Computed values

## Li1 S2 Y1(100) surface (I4_1/amd, no. 141), film thickness 10.8 Å
MACE-MPA-0 (machine-learned potential) results
specific surface energy: 0.43 J m⁻²

## ordered Ga0.4Al0.6P0.5Sb0.5 (P1, no. 1), neutral missing Sb atom (V_Sb) (site 3 of 5), 40-atom supercell
DFT-LDA results
remark: doubtful
net spin magnetisation per cell: 0.085 μ_B
max. atomic spin moment ms: 0.031 μ_B

## TiTaRu4Al2 (P4/mmm), neutral Ti vacancy, 32-atom cell, from the pure elements
r2SCAN meta-GGA results
defect formation enthalpy ΔHf: 5.31 eV

## Al1 C3 Ti5 V1 (R3m, no. 160)
r2SCAN meta-GGA results
density of states N(E) averaged over approximately EF ± 0.4 eV: 0.510 states/eV per atom
spin polarization P close to the Fermi level: 20.31 %

## Au3 Cu7 (C2/m, no. 12)
EAM (force field) results
wavenumber of the lowest-lying optical phonon at the Brillouin zone centre (negative if imaginary): 62.15 cm⁻¹

## Pd20 Te7 (R-3, no. 148), Cd substituting for Pd (Cd_Pd) (site 3 of 4), 1/20 substitution
SevenNet-l3i5 (machine-learned potential) results
substitution energy: -0.01 eV

## V8W (I4/mmm), (101) surface, 8.5 Å film
r²SCAN+D3(BJ) results
density of states N(E) averaged over approximately EF ± 0.2 eV: 1.302 states/eV per atom

## Br1 Cs2 I3 Pb1(001) surface (Immm, no. 71), film thickness 9.5 Å
DFT (PBEsol) results
specific surface energy: 0.08 J m⁻²

## Ca1 La2 Ru1(100) surface (C2/m, no. 12), film thickness 18.8 Å
HSE12 results
density of states N(E) averaged over approximately EF ± 0.2 eV: 0.476 states/eV per atom

## ZrMn2B2 (I4/mmm), (100) surface, 6.7 Å film
r2SCAN meta-GGA results
density of states N(E) averaged over approximately EF ± 0.2 eV: 0.386 states/eV per atom
spin polarization P close to the Fermi level: -18.01 %
max. atomic spin moment ms: 3.575 μ_B

## tetragonal tungstic oxide (P4/ncc, no. 130), Ru substituting for W (Ru_W), 1/8 substitution
CAM-B3LYP results
net spin magnetisation per cell: 2 μ_B
max. atomic spin moment ms: 0.959 μ_B

## Mo3 Se6 Ta1 Te2 (P1, no. 1), neutral missing Mo atom (V_Mo) (site 3 of 3), 24-atom supercell
HSE12s results
density of states N(E) averaged over approximately EF ± 0.4 eV: 0.321 states/eV per atom